Formula & Case & Functional & Remark & Result \\
\hline
H₂* dissociation to 2 H* on Rh(211) + 2.2 hfac/nm² & 1.78 nm² cell, hfac: hexafluoroacetylacetonate & r2SCAN+rVV10//rev-vdW-DF2 & the same calculation in rev-vdW-DF2 missed its lab check on clean surfaces' barriers; the layer rearranges into a lower form than its reference; the search may have missed a lower arrangement of the layer; the slab's lower magnetic state isn't used & activation energy of the reverse reaction from the separately adsorbed products 0.61 eV \\
the reaction Si3H8* → SiH3SiH2SiH2* + H* on Ni-terminated δ-Ni2Si(100) (axes b < a < c) precovered with 5.7 Cl per nm² & 1.05 nm² cell & r2SCAN+rVV10//rev-vdW-DF2 & the same calculation in rev-vdW-DF2 missed its lab check on clean surfaces' barriers; an adsorbate has partly split & activation energy of the reverse reaction from the separately adsorbed products 0.63 eV \\
reaction C2H4* → 2 CH2* on Si-terminated PtSi(011) (axes b < a < c) precovered with 15.8 Si per nm² & simulation cell of 1.58 nm² in the surface plane & rev-vdW-DF2 & this method missed its lab check on clean surfaces' barriers; the barrier may be too high, as the path starts above the reactants' lowest state; the surface itself rearranges; the search may have missed a lower arrangement of the layer & activation energy of the reverse reaction from the separately adsorbed products 2.38 eV; Ea,app (from the gas-phase reactant) 0.62 eV; change in transition-state energy from the clean surface, with both energies relative to the gas 0.12 eV \\
elementary step AlH(CH₃)₂* → AlH(CH₃)* + CH₃* over the Al termination of RuAl(100) in the presence of preadsorbed ruthenium (22.3 atoms/nm²) & simulation cell of 1.07 nm² in the surface plane & rev-vdW-DF2 & this method missed its lab check on clean surfaces' barriers; a bond is so stretched that an adsorbate may be little more than its pieces; the program warned about an electronic state; the surface itself rearranges; the layer rearranges into a lower form than its reference; the layer has a lower arrangement that the search missed; the layer is metastable; further bonds break past the saddle & activation energy of the reverse reaction from the separately adsorbed products 0.67 eV \\